amorphous SiO2 with 4.1 OH per nm², reaction O-H* + HfCp(NMe2)3 → O-Hf(C5H5)(NMe2)2* + HNMe2 (HfCp(NMe2)3 = (cyclopentadienyl)tris(dimethylamido)hafnium) at a full inhibitor layer of 2,2,6,6-tetramethyl-3,5-heptanedione (enol) (bound by Hthd + OH* → C11H19O2* + H2O; 1.4 per nm²), less one molecule per cell,, 1.45 nm² cell
functional: ωB97M-V//r²SCAN+rVV10
remark: not checked against measurements; from a constrained structure, not a true saddle; one patch of a glass that a learned potential made; the slab has a lower form
TS energy relative to separated reactants: -1.16 eV
ΔE_TS, inhibited minus uninhibited surface, each at its best site: 0.55 eV